Relaxed structures from a DFT study of a C vacancy near the interface of SiO2 on 4H-SiC(1-100)

They can include metastable forms and reference structures, such as a clean host or a free molecule. Learned potentials proposed many of the starting structures, and made any amorphous part.

A periodic cell (C79H4O69Si112, charge -1, net moment 1 μB), relaxed in r2SCAN:
264
Lattice="12.3112 0 0 0 10.0772 0 -0.1149 0.7693 25.09" pbc="T T T"
C 4.609 7.199 0.147
Si 7.625 5.172 0.18
Si 4.535 5.283 0.166
C 7.762 7.077 0.198
C 1.497 7.19 0.234
H 3.042 10.038 0.172
Si 10.755 5.15 0.339
Si 1.488 5.299 0.306
C 10.746 7.043 0.363
C 6.077 4.583 1.044
Si 6.101 2.699 1.136
Si 3.034 2.789 1.123
C 9.156 4.548 1.109
Si 3.062 7.77 1.13
Si 6.166 7.78 1.053
Si 9.19 2.704 1.217
Si 12.302 2.657 1.151
C -0.003 4.543 1.157
C 3.044 4.684 1.175
Si 9.217 7.766 1.192
Si 12.286 7.768 1.179
C 3.049 9.638 1.196
C 12.24 9.646 1.186
C 6.172 9.663 1.156
C 9.197 9.661 1.171
Si 1.504 0.201 2.042
Si 4.598 0.211 2.025
C 1.534 2.094 2.025
C 4.558 2.11 2.004
Si 7.67 0.199 2.088
Si 10.729 0.194 2.092
C 7.64 2.095 2.061
C 10.749 2.088 2.059
C 6.15 7.127 2.847
Si 6.111 5.226 2.87
Si 9.181 5.221 2.899
Si 12.29 5.208 2.934
Si 3.052 5.257 2.943
C 3.059 7.146 2.914
C 9.209 7.118 2.937
C 12.29 7.11 2.933
Si 1.516 2.714 3.816
Si 4.576 2.719 3.804
Si 7.659 2.719 3.828
Si 10.748 2.712 3.826
C 1.52 4.604 3.823
C 4.59 4.61 3.806
C 7.642 4.606 3.78
C 10.73 4.599 3.778
Si 7.667 7.748 3.807
Si 10.75 7.742 3.831
Si 1.515 7.754 3.825
Si 4.607 7.76 3.786
C 1.504 9.641 3.818
C 4.601 9.65 3.804
C 7.675 9.637 3.841
C 10.739 9.63 3.845
Si 3.05 0.191 4.702
Si 6.131 0.198 4.711
Si 9.212 0.202 4.733
Si 12.281 0.19 4.725
C 3.047 2.087 4.699
C 6.121 2.092 4.691
C 9.209 2.096 4.712
C 12.284 2.084 4.702
Si 1.503 5.232 5.606
Si 4.591 5.235 5.595
Si 7.662 5.239 5.572
Si 10.734 5.229 5.557
C 1.51 7.128 5.603
C 4.6 7.133 5.572
C 7.669 7.133 5.578
C 10.744 7.124 5.594
C 9.198 4.612 6.425
C 12.268 4.593 6.427
Si 3.04 2.71 6.479
Si 6.136 2.716 6.467
Si 9.226 2.73 6.501
Si 12.269 2.715 6.486
C 3.046 4.6 6.492
C 6.132 4.603 6.466
Si 3.055 7.746 6.484
Si 12.271 7.741 6.51
Si 6.14 7.755 6.474
Si 9.209 7.775 6.479
C 3.048 9.636 6.479
C 6.138 9.644 6.48
C 12.276 9.638 6.5
C 9.221 9.66 6.497
C 4.594 2.085 7.325
C 1.494 2.083 7.363
C 7.678 2.098 7.357
C 10.756 2.129 7.432
Si 1.503 10.264 7.381
Si 4.593 10.267 7.356
Si 7.681 10.282 7.375
Si 10.755 10.301 7.417
Si 6.173 5.233 8.243
Si 12.034 5.16 8.218
Si 9.377 5.309 8.193
C 6.151 7.125 8.242
C 9.204 7.186 8.246
Si 3.014 5.223 8.284
C 3.056 7.116 8.267
C 12.25 7.099 8.283
Si 1.48 2.704 9.141
Si 4.605 2.711 9.082
Si 7.712 2.733 9.13
C 1.401 4.588 9.144
C 7.768 4.617 9.099
Si 1.495 7.719 9.148
Si 4.622 7.729 9.139
Si 7.682 7.766 9.147
C 4.603 9.618 9.121
C 7.692 9.654 9.148
C 4.617 4.599 9.16
Si 10.731 7.751 9.188
C 1.502 9.615 9.155
C 10.767 9.648 9.187
Si 10.844 2.854 9.306
C 3.063 2.049 9.913
C 6.132 2.084 9.95
Si 3.06 10.224 10.004
Si 6.141 10.275 9.991
C 9.226 2.115 10.052
Si -0.014 10.264 10.1
Si 9.238 10.302 10.052
C 0.037 2.069 10.167
Si 1.455 5.219 10.917
Si 7.698 5.236 10.865
C 1.516 7.111 10.932
C 4.668 7.106 10.926
C 7.692 7.137 10.931
Si 4.65 5.212 10.976
C 10.718 7.106 10.986
Si 10.69 5.137 11.092
Si 3.038 2.691 11.616
Si 6.08 2.673 11.705
C 3.027 4.579 11.739
Si 9.219 2.705 11.835
C 6.211 4.547 11.849
Si -0.036 7.735 11.811
Si 3.109 7.683 11.768
Si 6.182 7.794 11.821
C 3.078 9.557 11.79
C 6.144 9.669 11.758
C 9.231 9.689 11.838
C 9.106 4.578 11.916
Si 9.195 7.802 11.863
C -0.018 9.601 11.893
Si 0.011 2.742 11.969
C -0.013 4.63 11.998
C 4.527 2.081 12.587
C 7.601 2.104 12.646
Si 4.597 10.268 12.645
C 1.631 2.026 12.678
C 10.749 2.075 12.744
Si 1.572 10.201 12.687
Si 7.655 10.32 12.671
Si 10.768 10.28 12.794
O 3.284 6.915 13.229
O 8.63 4.94 13.277
O -0.053 7.099 13.327
Si 7.092 4.425 13.549
Si 2.988 5.323 13.45
O 6.39 7.479 13.454
O 8.988 7.555 13.502
Si 0.105 5.504 13.642
H 10.684 2.454 13.773
O 7.247 2.806 13.9
O 2.152 2.479 13.983
Si 3.791 2.758 14.128
H 4.629 9.812 14.052
O 1.585 5.252 14.246
O 1.726 9.69 14.222
O 7.614 9.704 14.188
O 4.006 4.388 14.321
Si 7.666 8.075 14.321
O 10.82 9.809 14.375
O 11.392 5.107 14.831
O 6.537 5.085 14.882
O 4.254 2.084 15.503
Si 1.758 8.984 15.664
O 2.798 7.731 15.753
O 7.654 7.795 15.921
Si 11.184 9.398 15.897
O 0.235 8.509 15.982
Si 11.339 4.688 16.384
Si 6.09 5.146 16.419
O 11.017 3.1 16.466
O 5.079 6.411 16.526
O 9.956 8.66 16.62
O 11.504 0.609 16.808
O 2.272 10.091 16.751
Si 4.196 2.832 16.934
Si 3.977 7.523 16.856
O 2.941 3.843 17.079
O 5.473 3.789 17.052
O 10.143 5.463 17.128
O 4.612 9.022 17.129
O 0.45 4.927 17.161
O 7.447 5.242 17.242
Si 8.496 8.339 17.231
Si 11.688 2.029 17.474
O 0.927 2.413 17.733
Si 3.566 10.147 17.735
Si 1.531 3.916 17.841
O 4.149 1.568 17.954
Si 8.799 5.53 18.021
O 7.768 9.632 17.952
O 3.217 7.104 18.234
O 8.648 7.138 18.351
O 11.016 2.144 18.935
O 8.886 4.364 19.167
O 3.153 9.596 19.208
O 1.822 4.324 19.378
Si 8.016 10.197 19.487
Si 3.316 8.017 19.57
O 9.591 9.787 19.606
O 7.888 1.781 19.78
O 4.808 7.781 20.139
Si 8.555 3.242 20.324
O 11.689 8.15 20.349
Si 11.275 2.158 20.534
O 2.083 7.599 20.499
O 7.011 9.311 20.463
Si 10.668 9.371 20.736
Si 1.208 4.333 20.872
O 0.197 3.077 21.013
O 11.536 10.713 21.038
O 9.899 2.783 21.111
O 0.385 5.728 21.062
Si 0.603 7.337 21.082
Si 6.104 8.066 21.059
O 6.922 6.669 21.224
O 7.773 4.173 21.441
O 2.439 4.139 21.941
O 9.663 8.981 21.932
Si 7.792 5.647 22.155
O 9.231 6.431 22.335
O 5.486 8.342 22.521
O 0.607 7.898 22.584
Si 9.366 7.897 23.06
O 2.935 8.967 23.104
Si 2.749 4.511 23.487
Si 1.406 8.796 23.646
Si 4.473 8.932 23.611
O 4.101 5.424 23.741
O 7.301 5.478 23.703
O 0.769 10.31 23.676
O 4.968 10.498 23.73
O 7.646 0.905 23.852
O 10.496 0.878 23.882
O 1.467 5.432 23.892
O 7.988 8.246 23.89
H 10.7 5.509 24.016
O 10.643 8.135 24.034
Si 11.986 1.044 24.561
Si 6.172 1.122 24.554
Si 9.071 1.212 24.596
O 2.864 3.266 24.562
O 5.959 2.733 24.742
O -0.087 2.663 24.756
O 9.08 2.835 24.803

A periodic cell (C79H4O69Si112, charge -1, net moment 1 μB), relaxed in r2SCAN:
264
Lattice="12.3112 0 0 0 10.0772 0 -0.1149 0.7693 25.09" pbc="T T T"
Si 7.628 5.16 0.184
Si 4.537 5.271 0.169
C 7.765 7.065 0.204
C 1.497 7.175 0.239
C 4.612 7.185 0.151
H 3.044 10.02 0.172
Si 10.756 5.136 0.346
Si 1.486 5.284 0.312
C 10.748 7.028 0.37
C 6.08 4.57 1.046
Si 6.104 2.686 1.135
Si 3.037 2.774 1.116
C 9.158 4.534 1.117
Si 3.063 7.754 1.135
Si 6.168 7.766 1.057
Si 12.304 2.641 1.154
Si 9.192 2.689 1.22
C -0.004 4.527 1.166
C 3.044 4.668 1.176
Si 9.219 7.751 1.199
Si 12.287 7.751 1.186
C 3.052 9.621 1.196
C 6.174 9.649 1.156
C 9.199 9.646 1.175
C 12.242 9.629 1.189
Si 1.507 0.184 2.042
Si 4.6 0.197 2.024
C 1.54 2.076 2.018
C 4.56 2.096 2
Si 7.672 0.185 2.09
Si 10.731 0.177 2.096
C 7.641 2.081 2.061
C 10.75 2.071 2.061
Si 3.053 5.24 2.945
Si 6.116 5.212 2.876
Si 9.185 5.203 2.913
Si 12.289 5.189 2.947
C 3.06 7.128 2.918
C 6.153 7.112 2.851
C 9.211 7.1 2.944
C 12.29 7.091 2.941
Si 1.524 2.694 3.807
Si 4.58 2.705 3.799
Si 7.661 2.705 3.826
Si 10.751 2.692 3.828
C 1.522 4.584 3.829
C 4.592 4.595 3.804
C 7.647 4.591 3.795
C 10.73 4.58 3.802
Si 1.516 7.732 3.832
Si 4.608 7.746 3.787
Si 7.669 7.731 3.813
Si 10.751 7.72 3.841
C 1.51 9.619 3.817
C 4.604 9.635 3.802
C 7.675 9.621 3.841
C 10.741 9.608 3.848
Si 3.054 0.175 4.701
Si 6.133 0.186 4.709
Si 9.211 0.183 4.734
Si 12.288 0.157 4.724
C -0.014 2.052 4.683
C 3.053 2.071 4.694
C 6.122 2.08 4.689
C 9.207 2.08 4.706
Si 1.505 5.209 5.616
Si 4.592 5.223 5.59
Si 7.668 5.224 5.594
Si 10.735 5.207 5.594
C 1.51 7.102 5.612
C 4.6 7.121 5.573
C 7.667 7.117 5.585
C 10.74 7.099 5.606
C 12.274 4.559 6.445
Si -0.025 2.681 6.452
Si 3.048 2.696 6.473
Si 6.137 2.71 6.463
Si 9.228 2.713 6.491
C 3.054 4.586 6.492
C 6.126 4.598 6.47
C 9.205 4.6 6.485
Si 3.055 7.732 6.487
Si 6.137 7.749 6.476
Si 12.266 7.686 6.532
Si 9.203 7.75 6.49
C -0.025 9.591 6.501
C 3.053 9.622 6.477
C 6.14 9.638 6.479
C 9.215 9.633 6.494
C 4.599 2.078 7.324
C 10.769 2.058 7.349
C 1.504 2.063 7.354
C 7.68 2.096 7.351
Si 1.507 10.242 7.377
Si 4.595 10.26 7.355
Si 7.683 10.281 7.371
Si 10.76 10.259 7.389
Si 6.137 5.242 8.244
C 6.143 7.136 8.247
Si 12.117 4.975 8.299
Si 3.037 5.218 8.284
Si 9.266 5.298 8.309
C 12.218 7.013 8.318
C 3.052 7.111 8.27
C 9.19 7.181 8.266
Si 1.518 2.69 9.134
Si 4.615 2.713 9.079
Si 7.711 2.754 9.118
Si 10.948 2.846 9.094
C 7.675 4.63 9.115
Si 4.614 7.737 9.142
C 4.606 9.621 9.121
C 7.699 9.684 9.15
C 1.484 4.571 9.154
C 4.61 4.603 9.164
Si 1.479 7.694 9.154
Si 10.721 7.749 9.2
Si 7.673 7.79 9.155
C 1.501 9.599 9.151
C 10.773 9.65 9.171
C 3.083 2.038 9.913
C 6.143 2.096 9.952
C 9.295 2.21 9.985
Si 3.063 10.217 10.004
Si 6.141 10.291 9.991
Si 9.261 10.355 10.028
C 0.048 2.077 10.128
Si -0.009 10.271 10.086
Si 1.463 5.232 10.913
Si 7.664 5.267 10.87
C 1.509 7.124 10.942
C 4.66 7.125 10.931
C 7.681 7.17 10.939
Si 4.642 5.23 10.979
Si 10.638 5.298 11.042
C 10.701 7.205 11.023
Si 3.042 2.706 11.608
Si 6.078 2.701 11.703
C 3.027 4.594 11.743
Si 9.239 2.759 11.792
Si 3.101 7.7 11.776
Si -0.038 7.777 11.826
Si 6.171 7.823 11.826
C 3.074 9.573 11.796
C 6.14 9.697 11.759
C 9.224 9.754 11.823
Si -0.003 2.776 11.921
C 6.196 4.574 11.861
C 9.101 4.631 11.883
C -0.052 4.666 11.932
Si 9.177 7.87 11.868
C -0.016 9.638 11.892
C 4.526 2.104 12.59
C 7.616 2.147 12.616
Si 4.594 10.29 12.647
C 1.62 2.061 12.654
C 10.749 2.118 12.717
Si 1.568 10.237 12.683
Si 7.653 10.367 12.661
Si 10.765 10.326 12.783
O 3.273 6.929 13.235
O 8.632 4.994 13.252
O 12.246 7.118 13.331
Si 2.976 5.336 13.448
Si 7.103 4.46 13.543
O 6.377 7.516 13.462
O 8.974 7.62 13.504
Si 0.076 5.513 13.607
H 10.693 2.512 13.741
O 7.288 2.843 13.88
O 2.137 2.515 13.963
Si 3.777 2.782 14.124
H 4.627 9.834 14.053
O 1.555 5.25 14.209
O 1.721 9.733 14.222
O 7.601 9.757 14.182
O 3.991 4.41 14.333
Si 7.648 8.127 14.323
O 10.812 9.857 14.364
O 11.372 5.101 14.801
O 6.552 5.105 14.885
O 4.227 2.098 15.498
O 2.782 7.757 15.747
Si 1.746 9.013 15.658
O 7.635 7.836 15.92
Si 11.174 9.425 15.883
O 0.222 8.534 15.961
Si 11.32 4.698 16.36
Si 6.077 5.169 16.413
O 10.999 3.111 16.46
O 5.063 6.433 16.505
O 9.945 8.684 16.601
O 11.498 0.625 16.807
Si 3.966 7.547 16.845
O 2.256 10.109 16.758
Si 4.178 2.853 16.927
O 5.457 3.808 17.034
O 2.926 3.869 17.071
O 0.429 4.945 17.142
O 10.116 5.474 17.093
O 4.601 9.047 17.118
Si 8.492 8.364 17.227
O 7.417 5.274 17.263
Si 11.678 2.046 17.47
O 0.916 2.436 17.722
Si 3.556 10.167 17.733
Si 1.514 3.94 17.828
O 4.133 1.592 17.951
Si 8.789 5.548 18.012
O 7.766 9.653 17.956
O 3.216 7.125 18.227
O 8.656 7.159 18.341
O 11.012 2.153 18.933
O 8.888 4.38 19.156
O 3.156 9.612 19.208
O 1.806 4.346 19.366
Si 8.013 10.212 19.492
Si 3.316 8.032 19.567
O 9.586 9.797 19.616
O 7.887 1.795 19.778
O 4.806 7.791 20.139
Si 8.555 3.259 20.315
O 11.689 8.164 20.352
Si 11.272 2.17 20.532
O 2.08 7.612 20.493
O 7.007 9.324 20.465
Si 10.665 9.382 20.742
Si 1.204 4.345 20.865
O 11.53 0.65 21.043
O 0.198 3.086 21.008
O 9.899 2.802 21.106
O 0.381 5.738 21.058
Si 0.602 7.346 21.079
Si 6.103 8.074 21.059
O 6.927 6.68 21.223
O 7.77 4.184 21.432
O 2.438 4.148 21.932
O 9.667 8.984 21.941
Si 7.793 5.654 22.154
O 9.235 6.432 22.334
O 5.488 8.338 22.524
O 0.607 7.894 22.585
Si 9.37 7.894 23.066
O 2.936 8.955 23.11
Si 2.748 4.506 23.483
Si 4.474 8.922 23.616
O 4.099 5.418 23.741
O 7.306 5.475 23.702
Si 1.407 8.784 23.652
O 0.773 10.299 23.681
O 4.966 10.488 23.735
O 7.648 0.891 23.854
O 10.498 0.864 23.885
O 1.462 5.42 23.896
O 7.993 8.238 23.897
H 10.698 5.496 24.022
O 10.647 8.125 24.041
Si 11.986 1.03 24.565
Si 6.174 1.11 24.555
Si 9.073 1.197 24.599
O 2.867 3.256 24.553
O 5.963 2.72 24.741
O -0.087 2.649 24.758
O 9.081 2.82 24.805

A periodic cell (C79H4O69Si112), relaxed in r2SCAN:
264
Lattice="12.3112 0 0 0 10.0772 0 -0.1149 0.7693 25.09" pbc="T T T"
Si 7.649 5.161 0.189
Si 4.558 5.27 0.169
C 7.784 7.065 0.21
C 1.515 7.175 0.244
C 4.633 7.184 0.156
H 3.065 10.018 0.173
Si 1.505 5.284 0.313
Si 10.772 5.137 0.351
C 10.764 7.028 0.374
Si 6.126 2.686 1.141
Si 3.057 2.773 1.109
C 9.177 4.534 1.134
C 6.106 4.57 1.061
Si 3.083 7.753 1.132
Si 6.188 7.765 1.06
Si 0.009 2.642 1.157
Si 9.21 2.69 1.228
C 0.013 4.528 1.175
C 3.066 4.667 1.176
Si 9.237 7.751 1.203
Si 12.304 7.751 1.186
C 3.071 9.621 1.198
C 6.194 9.649 1.163
C 9.216 9.646 1.181
C 12.258 9.63 1.194
Si 1.526 0.183 2.037
Si 4.62 0.196 2.022
C 1.56 2.075 2.016
C 4.579 2.095 2.002
Si 7.69 0.184 2.094
Si 10.748 0.177 2.097
C 7.66 2.082 2.076
C 10.768 2.072 2.071
Si 3.08 5.239 2.939
Si 6.146 5.212 2.89
Si 9.208 5.203 2.925
C -0.004 7.091 2.946
C 3.081 7.127 2.92
C 6.175 7.11 2.861
Si -0.003 5.19 2.952
C 9.229 7.099 2.954
Si 1.548 2.691 3.799
Si 4.601 2.703 3.796
Si 7.681 2.703 3.838
Si 10.769 2.69 3.833
C 1.548 4.582 3.823
C 4.617 4.593 3.808
C 7.685 4.59 3.836
C 10.75 4.578 3.827
Si 1.537 7.732 3.826
Si 4.628 7.746 3.787
Si 7.688 7.728 3.82
Si 10.767 7.719 3.842
C 1.529 9.618 3.817
C 4.622 9.634 3.805
C 7.693 9.619 3.852
C 10.756 9.608 3.855
Si -0.003 0.154 4.717
Si 3.073 0.173 4.696
Si 6.149 0.185 4.711
Si 9.227 0.179 4.74
C 0.009 2.049 4.68
C 3.074 2.07 4.693
C 6.14 2.079 4.697
C 9.227 2.082 4.726
Si 1.546 5.21 5.594
Si 4.619 5.223 5.585
Si 7.702 5.226 5.64
Si 10.762 5.209 5.615
C 1.53 7.101 5.61
C 4.619 7.12 5.577
C 7.686 7.114 5.603
C 10.756 7.098 5.614
Si 0.007 2.672 6.436
C 0.007 4.555 6.431
Si 3.071 2.694 6.465
Si 6.151 2.707 6.466
Si 9.244 2.708 6.507
C 3.083 4.585 6.487
C 6.147 4.595 6.484
Si -0.025 7.689 6.517
Si 3.073 7.733 6.483
Si 6.149 7.749 6.482
Si 9.219 7.74 6.498
C -0.006 9.588 6.499
C 3.069 9.621 6.477
C 6.153 9.636 6.485
C 9.228 9.625 6.506
C 9.269 4.601 6.596
C 10.796 2.045 7.336
C 1.525 2.06 7.348
C 4.614 2.076 7.33
C 7.692 2.094 7.363
Si 1.526 10.239 7.371
Si 10.777 10.245 7.38
Si 4.607 10.258 7.357
Si 7.691 10.277 7.376
Si 12.264 5.012 8.243
Si 6.124 5.243 8.249
Si 3.07 5.22 8.271
C 12.228 7.011 8.312
C 3.061 7.111 8.271
C 6.146 7.136 8.257
C 9.199 7.166 8.29
Si 9.219 5.3 8.457
Si 1.538 2.679 9.121
Si 4.618 2.71 9.082
Si 7.695 2.745 9.128
Si 10.931 2.78 9.056
C 1.528 4.563 9.139
C 7.629 4.622 9.149
C 1.505 9.601 9.148
C 4.609 9.621 9.126
C 4.612 4.601 9.172
Si 1.492 7.701 9.152
Si 4.617 7.74 9.151
Si 7.668 7.792 9.172
Si 10.725 7.763 9.196
C 7.701 9.683 9.158
C 10.777 9.654 9.167
C 3.085 2.034 9.915
C 6.138 2.092 9.966
C 9.296 2.216 9.984
Si 3.067 10.215 10.009
Si 6.137 10.288 10.002
Si 9.258 10.352 10.033
C 0.041 2.09 10.097
Si -0.006 10.27 10.078
Si 1.448 5.241 10.89
Si 7.604 5.271 10.897
C 1.495 7.13 10.936
C 4.645 7.128 10.941
Si 4.619 5.233 10.987
Si 10.531 5.372 11.007
C 7.66 7.174 10.952
C 10.677 7.237 11.015
Si 3.029 2.709 11.608
Si 6.056 2.701 11.719
C 2.998 4.595 11.729
Si 9.219 2.759 11.801
C 12.179 4.676 11.821
Si 3.085 7.706 11.783
Si -0.05 7.79 11.818
Si 6.152 7.829 11.844
C 3.062 9.578 11.8
C 6.127 9.701 11.77
C 9.211 9.767 11.827
Si -0.03 2.781 11.891
C 6.158 4.574 11.887
C 9.054 4.634 11.882
Si 9.15 7.891 11.877
C -0.026 9.649 11.885
C 1.595 2.074 12.641
C 4.504 2.108 12.599
C 7.598 2.151 12.624
C 10.736 2.127 12.709
Si 1.555 10.245 12.688
Si 4.579 10.295 12.659
Si 7.637 10.371 12.674
Si 10.755 10.334 12.789
O 8.611 4.996 13.245
O 3.232 6.927 13.237
O 12.197 7.113 13.311
Si 2.936 5.333 13.433
O 6.365 7.518 13.473
O 8.961 7.626 13.506
Si 7.081 4.461 13.565
Si 0.001 5.505 13.556
H 10.7 2.523 13.733
O 7.283 2.846 13.889
O 2.105 2.519 13.952
Si 3.743 2.789 14.133
O 1.483 5.21 14.12
H 4.614 9.837 14.064
O 1.71 9.741 14.221
O 7.593 9.758 14.19
O 3.946 4.42 14.329
Si 7.636 8.128 14.34
O 10.808 9.867 14.361
O 11.32 5.062 14.752
O 6.547 5.107 14.906
O 4.195 2.106 15.501
O 2.769 7.758 15.745
Si 1.734 9.015 15.663
O 7.625 7.833 15.93
O 0.209 8.529 15.943
Si 11.166 9.427 15.884
Si 11.286 4.681 16.328
O 10.978 3.094 16.444
Si 6.058 5.177 16.436
O 5.045 6.44 16.5
O 9.933 8.681 16.583
O 11.494 0.618 16.812
Si 3.952 7.555 16.849
O 2.236 10.11 16.763
Si 4.15 2.862 16.934
O 5.436 3.809 17.034
O 10.078 5.46 17.047
O 2.905 3.887 17.061
O 0.401 4.946 17.094
O 4.584 9.057 17.113
Si 8.49 8.362 17.237
O 7.384 5.287 17.3
Si 11.667 2.045 17.468
O 0.903 2.447 17.703
Si 3.537 10.172 17.741
Si 1.488 3.957 17.812
O 4.104 1.601 17.954
Si 8.781 5.545 18.013
O 7.769 9.653 17.96
O 3.208 7.131 18.231
O 8.671 7.156 18.342
O 11.012 2.159 18.933
O 8.9 4.378 19.153
O 3.147 9.613 19.215
O 1.772 4.37 19.348
Si 8.02 10.214 19.497
Si 3.317 8.033 19.576
O 9.593 9.794 19.616
O 7.896 1.797 19.781
O 4.812 7.796 20.138
Si 8.565 3.259 20.317
O 11.697 8.167 20.358
Si 11.28 2.173 20.533
O 2.088 7.606 20.506
O 7.016 9.324 20.469
Si 10.673 9.384 20.745
Si 1.202 4.353 20.862
O 11.537 0.653 21.043
O 0.208 3.086 21.008
O 9.908 2.805 21.11
O 0.377 5.742 21.073
Si 0.606 7.347 21.088
Si 6.112 8.074 21.058
O 6.935 6.68 21.227
O 7.781 4.188 21.433
O 2.447 4.16 21.922
O 9.677 8.991 21.949
Si 7.803 5.656 22.156
O 9.244 6.436 22.341
O 5.501 8.338 22.526
O 0.614 7.897 22.594
Si 9.381 7.898 23.069
O 2.951 8.954 23.118
Si 2.764 4.508 23.474
Si 4.49 8.923 23.617
O 4.118 5.416 23.745
O 7.324 5.474 23.711
Si 1.422 8.786 23.653
O 0.792 10.303 23.689
O 4.982 10.489 23.744
O 7.666 0.892 23.859
O 10.514 0.865 23.891
O 1.479 5.418 23.901
O 8.005 8.242 23.907
H 10.707 5.489 24.03
O 10.658 8.126 24.048
O 2.884 3.258 24.549
Si 12.002 1.032 24.565
Si 6.192 1.11 24.557
Si 9.089 1.199 24.602
O -0.074 2.651 24.764
O 5.986 2.721 24.75
O 9.097 2.821 24.816
